DFT (r2SCAN) run on CaPd3In2 (space group P63/mmc) finished: average net Bader charge per Ca atom = 1.41 e, average net Bader charge per Pd atom = -0.76 e, average net Bader charge per In atom = 0.44 e
DFT (r2SCAN) run on Ga1 Pt1 Zr4 (space group P4/mcc, tetragonal) finished: electric field gradient (EFG) V_zz at zirconium nuclei = 6.86 ×10²¹ V/m², electric field gradient asymmetry η at the zirconium nucleus = 0.54, absolute value of eQV_zz/h at the zirconium nucleus = 29.2 MHz, highest pure quadrupole resonance frequency of zirconium = 8.34 MHz, electric field gradient (EFG) V_zz at gallium nuclei = 6.88 ×10²¹ V/m², electric field gradient asymmetry η at the gallium nucleus = 0.00
DFT (r2SCAN) run on Ba6 Pt3 Sb1 (space group P21/m, monoclinic) finished: DOS at the Fermi level = 0.50 per eV per atom
DFT (r2SCAN) run on Co1 Y2 Zn2 (space group C2/m, monoclinic) finished: Y 4d partial density of states at the Fermi level per eV per Y atom = 0.82, Co 3d partial density of states at the Fermi level per eV per Co atom = 0.51, Zn 3d partial density of states at the Fermi level per eV per Zn atom = 0.010
DFT (r2SCAN) run on TiTaMn2 (space group P4/mmm) finished: formation energy from the elements = -0.12 eV atom⁻¹
DFT (r2SCAN) run on Cu3 Ga1 La2 Zn4 (space group P-4m2, tetragonal) finished: cell volume per atom = 18.5 A^3/atom
r²SCAN+rVV10 run on Te3 Th1 (space group P21/m, monoclinic) finished: calculated smallest direct band-gap energy E_g,dir = 0.78 eV, calculated band gap including spin-orbit coupling = 0.50 eV
r²SCAN+U run on F6 Ni1 Rh1 (space group R-3, rhombohedral) finished: electron DOS mass m_de = 13 mₑ, CB effective density of states at 300 K = 1.1e+21 cm^-3, energy offset of the next same-spin conduction band = 2.20 eV, separation between E_c↑ and E_c↓ = 2.01 eV, hole effective mass = 12 mₑ, hole DOS effective mass = 18 mₑ
DFT (r2SCAN) run on Ag1 Pd5 Pt4 (space group P4/mmm, tetragonal) finished: net spin moment = 0.23 μ_B/atom
DFT (r2SCAN) run on Y4MnS7 (space group Cm) finished: K_0 = 77 GPa
DFT (r2SCAN) run on Ga2 In5 Mg1 (space group I4/mmm, tetragonal) finished: electric field gradient (EFG) V_zz at magnesium nuclei = -0.57 ×10²¹ V/m², electric field gradient asymmetry η at the magnesium nucleus = 0.00, absolute value of eQV_zz/h at the magnesium nucleus = 2.74 MHz, highest pure quadrupole resonance frequency of magnesium = 0.822 MHz, electric field gradient (EFG) V_zz at gallium nuclei = -1.05 ×10²¹ V/m², electric field gradient asymmetry η at the gallium nucleus = 0.14
r²SCAN+rVV10 run on C8H12F6N3P (space group P-1, triclinic) finished: calculated band-gap energy = 5.15 eV
r²SCAN shifted to the HSE06 gap run on Ag1 Be1 O4 P1 (space group I-4, tetragonal) finished: RI (long-wavelength limit) = 1.67, electronic dielectric constant = 2.79, n(589 nm) = 1.69, double refraction at long wavelengths = 0.003, optical anisotropy Δn (589 nm) = 0.003, Abbe number = 68
DFT (r2SCAN) run on C3 N1 S3 Sc8 (space group R-3m, rhombohedral) finished: product of resistivity and electron mean free path along the least favourable axis = 40.2 ×10⁻¹⁶ Ω m²
DFT (r2SCAN) run on Al2 Cu1 Ni1 Rh4 (space group P4/mmm, tetragonal) finished: calculated band-gap energy = 0.00 eV
DFT (r2SCAN) run on Cu2 Mn1 S8 Ti3 (space group R-3m, rhombohedral) finished: 3d orbital population per Cu atom (occupied states) = 9.6, mean energy of the filled copper 3d states measured from the Fermi level = -2.52 eV, 3d orbital population per Mn atom (occupied states) = 5.3, mean energy of the filled manganese 3d states measured from the Fermi level = -3.44 eV, 3d orbital population per Ti atom (occupied states) = 2.6, mean energy of the filled titanium 3d states measured from the Fermi level = -3.43 eV
r²SCAN shifted to the HSE06 gap run on Na2S2O6·2H2O (space group Pnma, orthorhombic) finished: RI (long-wavelength limit) = 1.55, electronic dielectric constant = 2.42, n(589 nm) = 1.57, double refraction at long wavelengths = 0.019, optical anisotropy Δn (589 nm) = 0.019, Abbe number = 59; vs observed: refractive index 1.482
hybrid DFT (HSE06) run on C8H8N2Br2 (space group C2/m, monoclinic) finished: calculated band-gap energy = 5.12 eV
r²SCAN+U run on Ba2 Co5 Cu3 O24 Sr6 (space group P2, monoclinic) finished: net spin moment = 0.39 μ_B/atom
r²SCAN+U+rVV10 shifted to the HSE06 gap run on Br6 Cs2 Fe1 Hg1 (space group I4/mmm, tetragonal) finished: index of refraction at 589 nm for light polarized perpendicular to the c-axis = 2.06, index of refraction along c at a wavelength of 589 nm = 2.63
DFT (r2SCAN) run on Gd3 O16 V4 Y1 (space group C222, orthorhombic) finished: opposite-spin valence band edge below the VBM = 0.00 eV, onset of opposite-spin states above the bottom of the conduction band = 0.03 eV
DFT (r2SCAN) run on Be2 F5 Tl1 (space group C2/c, monoclinic) finished: hole mass along the a-axis = 2.4 mₑ, hole effective mass along b = 3.2 mₑ
r²SCAN shifted to the HSE06 gap run on H8 K2 Sr1 Zn2 (space group R-3m, rhombohedral) finished: photon energy hν at the 1 per micron onset of direct absorption = 5.16 eV, calculated onset–gap separation (E_onset − E_gap) = 0.20 eV, photon energy hν at the 10 per micron onset of direct absorption = 5.19 eV, α at 589 nm (direct transitions only) = 0.00 per μm, η_max of an ideal 0.5 μm thick solar cell (direct transitions only) = 0.0 %
r²SCAN shifted to the HSE06 gap run on Rb3BiNp2O9 (space group P-3m1) finished: RI (long-wavelength limit) = 2.34, electronic dielectric constant = 5.45, n(589 nm) = 2.52, double refraction at long wavelengths = 0.010, optical anisotropy Δn (589 nm) = 0.015, Abbe number = 7.9
DFT (r2SCAN) run on Al1 Cu3 Pd12 (space group P4/mmm, tetragonal) finished: NN Pd–Cu separation = 2.71 angstrom, d_NN(Pd–Pd) = 2.71 angstrom, NN Pd–Al separation = 2.72 angstrom
r²SCAN+rVV10 run on C9H7FO (space group P-1, triclinic) finished: formation energy from the elements = -0.24 eV atom⁻¹
DFT (r2SCAN) run on Th6TcPb2 (space group P-62m) finished: ε_2 at 3 eV excluding the intraband (Drude) term = 16, ε_2 at 5 eV excluding the intraband (Drude) term = 8.3
r²SCAN+U run on LiVO(PO4)·2H2O (space group Cmce, orthorhombic) finished: avg. Bader vol. (Li) = 3.0 Å^3, avg. Bader vol. (V) = 7.6 Å^3, avg. Bader vol. (H) = 2.0 Å^3, avg. Bader vol. (P) = 2.7 Å^3, avg. Bader vol. (O) = 15.2 Å^3
DFT (r2SCAN) run on Fe2 Ni1 U1 (space group P4/mmm, tetragonal) finished: volume-normalized absorption cross section of a small nanosphere in water (400–700 nm) = 10 μm²/μm³, volume-normalized absorption cross section of a small nanosphere in water (700–1350 nm) = 3.8 μm²/μm³
DFT (r2SCAN) run on Al3 Hf3 Ir2 Rh1 (space group P-62m, hexagonal) (remark: metallic, and in good metals electrons carry most of the heat) finished: bulk/shear modulus ratio = 3.04, longitudinal wave speed c_L = 4.61 km/s, transverse sound velocity = 2.21 km/s, average sound velocity = 2.48 km/s, T_D = 288 K, theoretical minimum κ_L = 0.76 W/(m·K)
r²SCAN+rVV10 run on C12H11CuIN3S2 (space group P-1) finished: G = 3.5 GPa, Young's modulus of elasticity = 9.4 GPa, Poisson's ratio ν = 0.36, mass density = 2.00 g/cc, bulk modulus (K) = 10.4 GPa, universal elastic anisotropy (A_U) = 9.4
DFT (r2SCAN) run on Ag3 As1 Mo3 O13 (space group P-1, triclinic) finished: m_e* = 12.00 mₑ